monoclinic HfO2 [P21/c], Al on Hf's site, charge +1
functional: r²SCAN
distance from Al to O (the nearest O): 1.79 Å
stretching force constant between Al and O (the nearest O): 10.4 eV/Å²
distance from Al to O (the 2nd nearest O): 1.84 Å
stretching force constant between Al and O (the 2nd nearest O): 7.4 eV/Å²
distance from Al to O (the 3rd nearest O): 1.88 Å
stretching force constant between Al and O (the 3rd nearest O): 7.3 eV/Å²